Calculated properties

Calculations on V$_{6}$PtAl [Pm$\bar{3}$] with optPBE-vdW yield an E$_{form}$ of -0.31 eV per atom.
Calculations on MgScPtAu [F$\bar{4}$3m] with HSE06 (remark: doubtful: it includes the strain energy of another functional's geometry) yield an E$_{form}$ of -0.97 eV per atom.
With WC, we obtain for Y6Si3TeS2 [C2/m] an average DOS within approximately ±0.4 eV of the Fermi level of 0.290 states/eV per atom.
With LAK, we obtain for GePbSi$_{3}$C$_{4}$Sn [P1] (remark: doubtful: it includes the strain energy of another functional's geometry) an E$_{form}$ of 0.48 eV per atom.
With PBEsol, we obtain for VNi$_{6}$Sn [P4/mmm] an E$_{form}$ of -0.24 eV per atom.
With optB88-vdW, we obtain for BaAg2TiF8 [P2/m] (at 8 GPa) a volume per atom of 13.8 Å3/atom.
With r²SCAN, we obtain for Al$_{3}$GaN$_{2}$As$_{2}$ [Amm2] a min. optical phonon freq. at Γ (imag. as negative) of 82.30 cm-1.
With HSE06, we obtain for Ba$_{2}$AlNbO$_{6}$ (barium aluminum niobate) [Fm$\bar{3}$m] a theoretical electronic band gap of 4.50 eV.
Calculations on SrY$_{2}$Te$_{4}$ [P2/m] with SevenNet-0 (machine-learned potential) yield an E$_{form}$ of -1.56 eV per atom.
With PBEsol, we obtain for Gd3RbK2S6 [C2/m] an E$_{form}$ of -1.92 eV per atom.
With HSE06, we obtain for CuGeBi [P3m1] (remark: without LO-TO splitting) a maximum zone-center phonon frequency (no LO-TO splitting) of 208 cm-1.
Calculations on Sn7Si [R3m] (-0.75% biaxial strain in the (11-20) plane) with HSE06 yield a volume per atom of 32.8 Å3/atom.